Calculated properties

iron orthotantalate [#119] (-3.6% biaxial strain in the (001) plane) was studied in DFT (PBEsol), where its highest zone-centre vibration of the computed cell equals 1008 cm⁻¹, its energy relative to the unstrained cell equals 30.27 meV/atom and its mean in-plane stress, positive in tension equals -10.94 GPa.
NiPt3Al [#8] was studied in PET-OMat-S (machine-learned potential), where its highest zone-centre vibration of the computed cell equals 297.5 cm⁻¹ and its energy of mixing from Ni4Al and Pt4Al in the I4/m structure equals -54.46 meV/atom.
mercury dibromide [#36] was studied in r2SCAN+D3(BJ), where its highest zone-centre vibration of the computed cell equals 239.8 cm⁻¹.
Ca3SeSi3 [#65] was studied in HISS, where its highest zone-centre vibration of the computed cell equals 680.0 cm⁻¹.
Within DFT (PBEsol), HfZr3Sb2 [P1] (remark: doubtful: differences from other cells or methods may come from unequal k-meshes, smearings or other settings) is found to have a highest zone-centre vibration of the computed cell of 264.1 cm⁻¹.
selenium(VI) oxide [#52] was studied in DFT (PBEsol), where its highest zone-centre vibration of the computed cell equals 735.1 cm⁻¹.
Within SevenNet-l3i5 (machine-learned potential), rock-salt titanium(IV) carbide [#225] is found to have a highest zone-centre vibration of the computed cell of 661.3 cm⁻¹.
Within PET-OMat-S (machine-learned potential), Ca2ZnNiRu [#8] is found to have a highest zone-centre vibration of the computed cell of 234.0 cm⁻¹ and an energy of mixing from Ca2ZnNi2 and Ca2ZnRu2 in the Immm structure of 42.2 meV/atom.
Within r2SCAN meta-GGA, Ga3Al2Bi3Sb2 [#5] is found to have a highest zone-centre vibration of the computed cell of 296.3 cm⁻¹ and an energy of mixing from Ga3Al2Sb5 and Ga3Al2Bi5 in the C2 structure of 7.171 meV/atom.
Zn4S3O [P-43m] was studied in DFT (PBEsol), where its highest zone-centre vibration of the computed cell equals 393.9 cm⁻¹ and its energy of mixing from ZnS and ZnO in the F-43m structure equals 70.03 meV/atom.
BaSrAsBr [#160] was studied in r2SCAN+D3(BJ)-ATM, where its highest zone-centre vibration of the computed cell equals 157.7 cm⁻¹.
Tl2CuAgS2 [#115] was studied in vdW-DF-C09, where its highest zone-centre vibration of the computed cell equals 270.2 cm⁻¹.
Within HSE06 hybrid DFT, Rh4Sb3AsSe4 [R3] is found to have a highest zone-centre vibration of the computed cell of 269.1 cm⁻¹ and an energy of mixing from RhSbSe and RhAsSe in the P213 structure of 19.64 meV/atom.
Ca2ThS4 [Cmmm] was studied in r2SCAN+D3(BJ)-ATM, where its highest zone-centre vibration of the computed cell equals 288.5 cm⁻¹.
Within DFT (PBEsol), dipotassium tetrabromopalladate [#139] is found to have a highest zone-centre vibration of the computed cell of 257.5 cm⁻¹.
Within HSE06 hybrid DFT, PdPtAgS3 [C2/m] is found to have a highest zone-centre vibration of the computed cell of 361.6 cm⁻¹ and an energy of mixing from Pd2AgS3 and Pt2AgS3 in the P-3m1 structure of -15.38 meV/atom.
Within PET-OMat-S (machine-learned potential), L12-ordered CoPd3 is found to have a highest zone-centre vibration of the computed cell of 242.7 cm⁻¹.
K2MnF2Cl4 [#139] was studied in MACE-MPA-0 (machine-learned potential), where its highest zone-centre vibration of the computed cell equals 598.8 cm⁻¹.
Within r2SCAN meta-GGA, pyrite-type osmium diselenide is found to have a highest zone-centre vibration of the computed cell of 272.2 cm⁻¹, a Poisson's ratio (Hill average) of 0.223, a longitudinal speed of sound in a polycrystal of 5.535 km/s, a transverse speed of sound in a polycrystal of 3.307 km/s and an elastic Debye temperature of 417.1 K.
PbSnSeTe [P21/m] was studied in r2SCAN meta-GGA, where its highest zone-centre vibration of the computed cell equals 122.6 cm⁻¹.
Within r2SCAN meta-GGA, AgP3O6 [P2/m] is found to have a highest zone-centre vibration of the computed cell of 878.1 cm⁻¹.
Within r2SCAN meta-GGA, chalcopyrite cadmium germanium diarsenide is found to have a highest zone-centre vibration of the computed cell of 261.9 cm⁻¹.
Within HSE06+D3(BJ), beta-HfNBr [R-3m] is found to have a highest zone-centre vibration of the computed cell of 734.5 cm⁻¹.
AlIn4P4Sb [P1] was studied in HSE06 hybrid DFT, where its highest zone-centre vibration of the computed cell equals 411.2 cm⁻¹ and its energy of mixing from In5P4Sb and Al5P4Sb in the I-4 structure equals 2.864 meV/atom.
Within r2SCAN meta-GGA, GaB3AsBi3 [#8] is found to have a highest zone-centre vibration of the computed cell of 574.1 cm⁻¹ and an energy of mixing from Ga4AsBi3 and B4AsBi3 in the I-42m structure of 87.86 meV/atom.
Within r2SCAN+rVV10, thallous chloride [#63] is found to have a highest zone-centre vibration of the computed cell of 124.5 cm⁻¹.
Within r2SCAN meta-GGA, Ba2PbSrO4 [#65] is found to have a highest zone-centre vibration of the computed cell of 428.7 cm⁻¹.
Within SevenNet-0 (machine-learned potential), Ca3AlGa2Si2TaO14 [#5] is found to have a highest zone-centre vibration of the computed cell of 964.1 cm⁻¹ and an energy of mixing from Ca3Ga3Si2TaO14 and Ca3Al3Si2TaO14 in the P321 structure of 0.032 meV/atom.
Within r2SCAN meta-GGA, ordered Hf0.5Zr0.5O2 [#7] is found to have a highest zone-centre vibration of the computed cell of 759.1 cm⁻¹ and an energy of mixing from HfO2 and ZrO2 in the P21/c structure of 0.624 meV/atom.
ordered In0.25Ga0.75As [#6] was studied in MACE-MPA-0+D3(BJ) (machine-learned potential), where its highest zone-centre vibration of the computed cell equals 259.8 cm⁻¹.
Within PET-OMat-S (machine-learned potential), K2PbI4 [#12] is found to have a highest zone-centre vibration of the computed cell of 105.7 cm⁻¹.
Within r2SCAN meta-GGA, Zr8AgAuGa2 [#89] (remark: doubtful: the k-mesh, or the interpolation on it, may be too coarse) is found to have a highest zone-centre vibration of the computed cell of 234.6 cm⁻¹.